Formula	Symmetry	System	Theory	Remark	Result
transition state in the aqueous oxidation of the Ge-H bond of Ge(GeH3)2(OH)-H (a cluster model of germanium) by HO2⁻	-	3 further explicit waters, etchant at 1 mol/L, one-step oxidation; at this point: Ge-O forms, H-O forms, Ge-H breaks, O-O breaks and 2 H transfers	ωB97M-V/SMD//B3LYP-D4	probably too high, as this functional overestimates saddles with a long O-O bond	Ge-H Wiberg bond order (bond to the leaving group) 0.59; IAO-derived charge of the germanium center 0.57 e; net atomic charge of the leaving H from IAO population analysis 0.06 e; Wiberg bond index (WBI) for the incipient Ge–O bond 0.16
ordered Ga₀.₁₂₅Al₀.₈₇₅N	Cm	In_Ga, ordered alloy, at the chemical-potential limit that minimizes the defect formation energy, μ_In = 0 eV and μ_Ga = -0.27 eV referenced to the elements	r2SCAN with HSE06 band edges	not checked against measurements	formation energy in the 0 charge state with the Fermi level at the valence band maximum 1.48 eV; formation energy in the -1 charge state with the Fermi level at the valence band maximum 7.32 eV; formation energy in the -2 charge state with the Fermi level at the valence band maximum 12.62 eV; formation energy with the Fermi level at midgap 1.48 eV
amorphous Al₂O₃ with 7.2 OH/nm²	-	reaction O-H* + MoCl5 → O-MoCl4* + HCl at a full inhibitor layer of butylphosphonic acid (bound by BuPO3H2 + OH* → PC4H10O3* + H2O; 5.4 per nm²), less one molecule per cell,, cell footprint 1.11 nm²	r2SCAN+rVV10	not checked against measurements; from a constrained structure, not a true saddle; one patch of a glass that a learned potential made; the reference layer relaxed to a lower form; the slab has a lower form; the true top may be higher	energy of the transition state with respect to the separated reactants 1.19 eV; energy barrier with respect to the adsorbed state 2.71 eV; change in transition-state energy on inhibition, inhibited minus uninhibited, most favourable site on each surface 2.50 eV
amorphous In-Ga-Zn oxide (In:Ga:Zn = 1:1:2)	-	O atom (neighbours Ga at 1.86 Å (which has 4 O), Zn at 1.97 Å (4 O), In at 2.04 Å (5 O); 3.13 Å from the defect) at an O vacancy (charge 0; the missing O was bonded to 1 In and 2 Ga; nearest metals Ga at 1.5 Å, Ga at 1.6 Å, In at 2.3 Å, Zn at 3.1 Å and Ga at 3.4 Å)	r2SCAN with half a core hole	such values missed their lab check; a learned potential made the glass	O K-edge NEXAFS onset shift referenced to the same atom without the defect -0.80 eV; E_centroid(with defect) − E_centroid(without defect) for the same atom's O K-edge absorption 0.02 eV
In-Ga-Zn oxide (amorphous, 1:3:2 metal atomic ratio)	-	O atom (bonded to 1 In, 1 Ga and 2 Zn; to 1 In, 1 Ga and 1 Zn without the defect; 2.80 Å from the defect) at interstitial H (charge -1; as H on metal; nearest metals Zn at 1.6 Å, Ga at 1.8 Å, Zn at 2.8 Å, Zn at 2.9 Å and Ga at 2.9 Å)	DFT-r2SCAN	such values missed their lab check; a learned potential made the glass; usually not the lowest form at this charge	electric quadrupole coupling constant C_Q of the O-17 nucleus -2.33 MHz; η_Q 0.66
InGaZnO4	P2/m	N on O's site next to N on O's site, Ga and Zn ordered in rows, charge -1, C1 symmetry, atom: the defect's N with the shorter distance to its nearest Ga, with 2 Ga and 2 Zn as neighbours	DFT-r2SCAN	-	highest single-atom vibrational wavenumber with all other atoms frozen 723 cm⁻¹; Einstein wavenumber along the intermediate principal axis (all other atoms fixed) 645 cm⁻¹; Einstein-oscillator wavenumber ν̃_E for one atom vibrating along its axis of smallest force constant in an otherwise rigid lattice 468 cm⁻¹
N3≡Ga• dangling bond near the SiO₂/GaN(1-100) interface	-	at a depth of 0.7 Å in the GaN from interface 2	TASK	one site in one model; shallow levels aren't counted	q(E_F = E_VBM), GaN 1 e; stable charge q at the GaN conduction-band edge Fermi level position 0.00 e
gas-phase ion-pair formation e⁻ + SiMe(NHMe) → Si(NHMe)⁺ + CH3⁻ + e⁻	-	-	PBE0-D3(BJ)//ωB97X-D3(BJ)	not checked against measurements	0 K thermochemical threshold energy 9.85 eV